## NbOIBrCl (space group C2, monoclinic)
r2SCAN+rVV10 results
zz component of the Br electric-field-gradient tensor in its principal axis system: 15.6 ×10²¹ V/m²
EFG asymmetry (Br): 0.92
absolute value of the nuclear quadrupole coupling constant of bromine: 116 MHz
highest-frequency Br NQR line: 65.9 MHz
zz component of the Cl electric-field-gradient tensor in its principal axis system: -11.2 ×10²¹ V/m²
EFG asymmetry (Cl): 0.37

## CaFeGaO4 (space group Cmcm, orthorhombic)
HSE06 results
theoretical energy gap: 4.14 eV

## YSc2AlS6 (space group R3, rhombohedral)
r²SCAN results
Al–S nearest-neighbor distance: 2.44 Å
Sc–S nearest-neighbor distance: 2.53 Å
Y–S nearest-neighbor distance: 2.66 Å

## AgPaSiO5 (space group C2/c)
r²SCAN results
energy separation between the two highest valence bands: 0.00 eV

## MoPd3 (space group I4/mmm, tetragonal)
r²SCAN results
real dielectric function ε1(633 nm): 10
Im(ε) at 633 nm: 39

## Y2Au4InAl3 (space group P-4m2, tetragonal)
r²SCAN results
zz component of the Y electric-field-gradient tensor in its principal axis system: 3.59 ×10²¹ V/m²
EFG asymmetry (Y): 0.15
zz component of the In electric-field-gradient tensor in its principal axis system: -2.40 ×10²¹ V/m²
EFG asymmetry (In): 0.00
absolute value of the nuclear quadrupole coupling constant of indium: 44.9 MHz
highest-frequency In NQR line: 7.48 MHz

## V3AsO9 (space group Cc, monoclinic)
HSE06 results
theoretical smallest direct gap: 3.40 eV
theoretical Eg^SOC: 3.40 eV

## C8H15FN6O4S (space group P-1)
r²SCAN results
r2SCAN Eg w/o SOC: 3.63 eV

## NbRhIn (space group Immm, orthorhombic)
r²SCAN results
zz component of the Nb electric-field-gradient tensor in its principal axis system: -2.09 ×10²¹ V/m²
EFG asymmetry (Nb): 0.78
absolute value of the nuclear quadrupole coupling constant of niobium: 16.2 MHz
highest-frequency Nb NQR line: 2.55 MHz
zz component of the Rh electric-field-gradient tensor in its principal axis system: -3.58 ×10²¹ V/m²
EFG asymmetry (Rh): 0.99

## Zr11Ni4Au9 (space group Cmmm, orthorhombic)
r²SCAN results
V/N: 18.4 Å³ per atom

## IO3 (iodine trioxide) (space group P-1, triclinic)
r2SCAN+rVV10 results
band gap pressure coefficient: 6.3 meV/GPa
theoretical band-gap deformation potential dE_g/d ln V: -0.26 eV
theoretical rate of change of the minimum vertical gap with the natural logarithm of volume: -0.20 eV
bulk modulus B: 40.9 GPa

## HfRhIrZn (space group F-43m, cubic)
r²SCAN results
V/N: 15.3 Å³ per atom

## LaTiTaO6 (space group Pna2_1, orthorhombic)
r2SCAN shifted to the HSE06 gap results
photon energy at which the direct absorption coefficient reaches 1 μm⁻¹: 4.70 eV
theoretical optical absorption onset relative to Eg: 0.12 eV
photon energy at which the direct absorption coefficient reaches 10 μm⁻¹: 4.83 eV
α_dir(589 nm): 0.00 per μm
photovoltaic efficiency limit of a 0.5 μm film from direct optical transitions: 0.0 %

## ZrNbAu (space group P4/nmm, tetragonal)
r²SCAN results
Zr 4d contribution to N(EF) in states per eV per Zr atom: 0.90
Nb 4d contribution to N(EF) in states per eV per Nb atom: 0.96
Au 5d contribution to N(EF) in states per eV per Au atom: 0.077

## Mg4Pd15Bi (space group P4/mmm, tetragonal)
r²SCAN results
real dielectric function ε1(633 nm): -6.1
Im(ε) at 633 nm: 23

## Ti4FeCo (space group P4/mmm, tetragonal)
r²SCAN results
ΔEf: -0.17 eV atom⁻¹

## Rb2NaGaI4 (space group P2/m)
r2SCAN+rVV10 results
occupied I 5p band centre relative to the VBM: -1.53 eV

## CaCuMnTe3 (space group P2_1/m, monoclinic)
r2SCAN+rVV10 results
elastic stiffness C46: -3.4 GPa

## Rb3CeSc2S6 (space group C2/m, monoclinic)
HSE06 results
theoretical energy gap: 2.66 eV

## MnIrZnGa (space group F-43m, cubic)
r²SCAN results
V/N: 13.8 Å³ per atom

## Nb2VSb (space group Ama2, orthorhombic)
r²SCAN results
bulk modulus: 168 GPa

## LiTi2O4 (space group P2/m, monoclinic)
r2SCAN+U results
average net Bader charge per Li atom: 0.91 e
average net Bader charge per Ti atom: 2.20 e
average net Bader charge per O atom: -1.33 e

## Ba2PtCuAl4 (space group Amm2, orthorhombic)
r²SCAN results
hyperbolic bandwidth: 0.00 eV
average interband contribution to Im(ε) in the 800–2500 nm range: 30

## Li2MnSn3O8 (space group R-3m)
r2SCAN+U results
largest on-site spin moment (sphere-integrated): 4.27 Bohr magnetons